amorphous InGaZnO4 of low density (4.75 g/cm³), O atom (bonded to 2 In, 1 Ga and 1 Zn at 1.89 to 2.19 Å), defect-free, quenched sample 3 | LAK on r²SCAN geometries (remark: such values missed their lab check; a learned potential made the glass) | C_Q(¹⁷O) -2.84 MHz